Calculated properties

Within PBEsol, the Zr-Ti-Pd-Zn compound Zr$_{2}$TiPd$_{3}$Zn$_{6}$ [Imm2] is found to have a longitudinal sound speed in the polycrystalline material of 4.679 km s⁻¹, a transverse wave speed c$_{T}$ in a polycrystalline solid of 2.023 km s⁻¹ and a θ$_{D}$ from the mean sound velocity of 274.4 K.
Ti$_{3}$V$_{3}$MoW$_{2}$Co$_{3}$ [Imm2] was studied in PBEsol, where its longitudinal sound speed in the polycrystalline material equals 6.028 km s⁻¹, its transverse wave speed c$_{T}$ in a polycrystalline solid equals 3.201 km s⁻¹ and its θ$_{D}$ from the mean sound velocity equals 449.3 K.
GaB$_{3}$P$_{4}$ [Cm] was studied in LDA, where its longitudinal sound speed in the polycrystalline material equals 9.095 km s⁻¹, its transverse wave speed c$_{T}$ in a polycrystalline solid equals 5.612 km s⁻¹ and its θ$_{D}$ from the mean sound velocity equals 776.9 K.
CsZnSbBr$_{4}$Cl$_{2}$ [C2] was studied in PBEsol, where its longitudinal sound speed in the polycrystalline material equals 2.342 km s⁻¹, its transverse wave speed c$_{T}$ in a polycrystalline solid equals 1.105 km s⁻¹ and its θ$_{D}$ from the mean sound velocity equals 112.3 K.
ScGa$_{2}$Zr$_{3}$N$_{6}$ (scandium gallium zirconium nitride) [C2/m] was studied in PBEsol, where its longitudinal sound speed in the polycrystalline material equals 7.576 km s⁻¹, its transverse wave speed c$_{T}$ in a polycrystalline solid equals 4.303 km s⁻¹ and its θ$_{D}$ from the mean sound velocity equals 635.6 K.
La$_{2}$SeS$_{3}$ [Imm2] was studied in PBEsol, where its longitudinal sound speed in the polycrystalline material equals 4.045 km s⁻¹, its transverse wave speed c$_{T}$ in a polycrystalline solid equals 2.006 km s⁻¹ and its θ$_{D}$ from the mean sound velocity equals 226.3 K.
Within PBEsol, Zr$_{2}$InB$_{2}$ (zirconium indium boride) [Cmmm] is found to have a longitudinal sound speed in the polycrystalline material of 5.659 km s⁻¹, a transverse wave speed c$_{T}$ in a polycrystalline solid of 3.383 km s⁻¹ and a θ$_{D}$ from the mean sound velocity of 454.4 K.
Within MACE-MPA-0+D3(BJ) (machine-learned potential), the Rb-Pt compound Rb$_{2}$Pt [Fm$\bar{3}$m] is found to have a longitudinal sound speed in the polycrystalline material of 1.860 km s⁻¹, a transverse wave speed c$_{T}$ in a polycrystalline solid of 0.974 km s⁻¹ and a θ$_{D}$ from the mean sound velocity of 93.50 K.